Computed values

Within HSE06@PBE, SnZnSSe in P-6m2 (at 4 GPa) is found to have a calculated minimum direct band gap of 0.993 eV.

Within PBE, Nb2C in No. 164 (at 6 GPa) (remark: doubtful) is found to have an isotropically averaged Drude plasma energy of 3.116 eV and an unscreened plasma frequency along c of 3.196 eV.